First-principles data

crystal	space group	system	theory	remark	result
tetragonal Cu2InAlS4(100)	I-42m	8.1-Å-thick slab	PET-MAD-S 1.6 (machine-learned potential)	-	E_surf 1.0 J m-2
Na2ThAs2	P-3m1	(10-11) surface, 6.9 Å film	HSE06	-	electron affinity 2.5 eV
cubic Ta3Sn	Pm-3n	substitutional Mn impurity at the Sn site, 1 of 8 replaced	HSE06	-	substitution energy E_sub 2.8 eV
orthorhombic Cs2Li4AsSb	Pmm2	neutral interstitial O atom, 32-atom supercell	HISS	doubtful: the step to a band edge, which was taken from another method's bands, may not hold here	theoretical largest E_g near the Fermi energy 1.604 eV; theoretical gap between the highest occupied and lowest unoccupied levels 1.604 eV